At the r2SCAN level, a Ga atom (bonded to 5 O; 2.40 Å from the defect) at an O vacancy holding two H (charge +2; as one H on metal and a hydroxyl; the missing O was bonded to 3 Ga; nearest metals Ga at 1.9 Å, Ga at 1.9 Å, Ga at 3.1 Å, Ga at 3.8 Å and Ga at 3.9 Å) in amorphous In-Ga mixed oxide with a molar In-to-Ga ratio of 1:5 (remark: not checked against measurements; a learned potential made the glass; without the cell's charged background, about 0.2 eV higher per unit of positive charge; with the core hole its sign may differ) shows an initial-state chemical shift of the Ga 1s binding energy from its mean in the defect-free film of 0.50 eV and a Ga 1s binding energy shift in the initial-state approximation, relative to the same atom without the defect of 0.52 eV.